MgZn7Se8 [No. 216], neutral Zn monovacancy, zinc-rich environment / DFT-r2SCAN / E_form: 3.86 eV
LiPtIn [P-6m2], neutral Pt vacancy, Pt-rich / DFT-r2SCAN / E_form: 1.57 eV
Li2ZnW2O8 [No. 2], neutral O monovacancy, oxygen-rich environment / r2SCAN+U / E_form: 5.37 eV
Hf3Zr5N8 [No. 166], neutral N monovacancy, nitrogen-rich environment / DFT-r2SCAN / E_form: 3.49 eV
GdMo5O8 [No. 14], neutral Mo monovacancy, molybdenum-rich environment / DFT-r2SCAN / E_form: 2.00 eV
Cd2TeO5 [No. 14], neutral O monovacancy, oxygen-rich environment / DFT-r2SCAN / E_form: 1.88 eV
In5P3S3 [Pmm2], neutral S vacancy, S-rich / r2SCAN+rVV10 / E_form: 1.37 eV
Th3B2N3 [No. 65], neutral N monovacancy, nitrogen-rich environment / DFT-r2SCAN / E_form: 4.09 eV
Ba4Fe4O11 [No. 1], neutral Fe monovacancy, iron-rich environment / DFT-r2SCAN / E_form: 3.48 eV
ErAgW2O8 [No. 12], neutral O monovacancy, oxygen-rich environment / DFT-r2SCAN / E_form: 4.58 eV
Ba2MnO4 [I4/mmm], neutral O vacancy, O-rich / DFT-r2SCAN / E_form: 2.31 eV
Ca3HoPd4 [Im-3m], neutral Ca vacancy, Ca-rich / DFT-r2SCAN / E_form: 2.39 eV
BaGeSi3O9 [Ama2], neutral O vacancy, O-rich / DFT-r2SCAN / E_form: 3.69 eV
FeGeSi30 [P1], neutral Fe vacancy, Fe-rich / DFT-r2SCAN / E_form: 1.42 eV
thortveitite-type scandium pyrogermanate, neutral O monovacancy, oxygen-rich environment / DFT-r2SCAN / E_form: 3.05 eV
B4 magnesium selenide, neutral Se monovacancy, selenium-rich environment / DFT-HSE06 / E_form: 4.37 eV
calcite-type indium borate, neutral O monovacancy, oxygen-rich environment / r2SCANh / E_form: 6.01 eV
Ba4MnRe2O12 [R-3m], neutral O vacancy, O-rich / DFT-r2SCAN / E_form: 3.94 eV
TlTaWO6 [No. 46], neutral W monovacancy, tungsten-rich environment / r2SCAN+rVV10 / E_form: 13.86 eV
BiCd2VO6 [Cmc21], neutral O vacancy, O-rich / DFT-r2SCAN / E_form: 3.93 eV
In11Sb3O24 [No. 1], neutral O monovacancy, oxygen-rich environment / DFT-r2SCAN / E_form: 2.73 eV
In2GeSe [No. 122], neutral Se monovacancy, selenium-rich environment / r2SCAN+rVV10 / E_form: 3.01 eV
Li2PdO2 [No. 71], neutral O monovacancy, oxygen-rich environment / DFT-r2SCAN / E_form: 3.35 eV
PbGa2O4 [No. 40], neutral O monovacancy, oxygen-rich environment / DFT-HSE06 / E_form: 3.76 eV